- AlN (space group F-43m), Ni substituting for Al, 1 in 27: HSE06 energy of substitution 4.4 eV
- tetragonal UNa$_4$O$_5$(0 0 1) (space group I4/m), 9.2 Å thin film: r2SCAN CBM depth below vacuum 2.1 eV
- Ca3AgIn2 (space group P4/mmm), (110) surface, 5.2 Å film: vdW-DF3-opt2 (remark: doubtful) near-Fermi-level density of states (DOS, window half-width ≈ 0.2 eV) 0.634 states/eV per atom
- hexagonal Ti$_4$SiN$_3$ (space group P6$_3$/mmc), $\mathrm{Sn_{Si}}$, dopant: Sn, 25%: PBEsol near-Fermi-level density of states (DOS, window half-width ≈ 0.4 eV) 0.461 states/eV per atom
- monoclinic CrYO$_4$F (space group C2/m), neutral $\mathrm{V_{Cr}}$, 28-atom simulation cell: HSE06 calculated largest spacing between adjacent energy levels near the Fermi level 1.609 eV, calculated energy gap between occupied and unoccupied states 1.400 eV
- trigonal La$_2$UO$_6$(11$\bar{2}$0) (space group P$\bar{3}$m1), 7.8 Å thin film: HSE06 nearest-neighbor distance averaged over all atoms 2.154 Å, slab thickness between the outermost nuclei 5.958 Å, shortest interatomic distance d$_{min}$ 1.951 Å
- monoclinic TlCs$_2$As(0 1 0) (space group P2$_1$/m), 9.9 Å thin film: PBEsol+D3(BJ) calculated bandgap 0.6 eV
- trigonal MoAs (molybdenum monoarsenide) (space group P3m1), $\mathrm{P_{As}}$, 1-in-18 replacement: r2SCAN cell length a 3.343 Å, lattice parameter c 3.317 Å, average distance from the dopant site to its 6 nearest neighbors 2.490 Å, ΔV$_{atom}$/V$_{atom}$ -0.591 %